First-principles data

According to HSE06@PBE, a two-dimensional (2D) nanosheet of In4Te2SeS (space group Pm, #6) (2 layers) (remark: doubtful) has a VBM depth below vacuum of 5.33 eV.

According to GGA-PBE, a two-dimensional (2D) nanosheet of GeSb2Se4 (space group R3m, #160) (1 layer) (remark: doubtful) has a VBM depth below vacuum of 4.83 eV.

According to PBE+D3(BJ), a (11-20)-oriented surface of magnesium cadmium selenide (MgCdSe2) (space group R3m, #160) (4.3 Å film) has a VBM depth below vacuum of 6.11 eV.

At the GGA-PBE level, a (0001)-oriented surface of β-Si3N4 (space group P6_3/m, #176) (5.9 Å film) shows a VBM depth below vacuum of 6.14 eV.